Computed values

crystal, system, method, remark, wavenumber of the highest harmonic normal mode of the defect in a frozen host [cm^-1], Bader partial charge on that fluorine [e]
fluorine incorporated in place of oxygen in a low-density amorphous InGaZnO4 network (mass density 5.53 g/cm³), "charge -1, as a fluoride ion, with two electrons trapped near it, with F bonded to Zn at 1.92 Å, Zn at 2.03 Å", DFT (r2SCAN), a learned potential made the glass; in a larger cell the conduction band may take its electrons, 391, -0.77